DFT results

HSE gives the La-Co-Sn compound La3CoSn (No. 221) (-0.8% (111) biaxial strain) a volume of 29.1 Å³/atom. HSE gives TaNb2Si3C6 (P3m1) (on the lattice of TaTi2Si3C6) an electronic density of states near the Fermi level (within about 0.4 eV) of 0.227 states/eV per atom.